Calculated properties

Q: What does r2SCAN+rVV10 give for the reaction GeH3C4H9(g) → GeH2C4H9* + H* (dissociative adsorption; GeH2C4H9 goes to the Si adatom and H to the Si rest atom) at an adatom and the nearest rest atom (bare Si and bare Si) on clean Si(111)-2×2 with adatoms (1.54 nm² cell)?
A: The interatomic distance of the newly created Ge-Si bond in the reaction product is 2.39 Å and the interatomic distance of the newly created H-Si bond in the reaction product is 1.50 Å.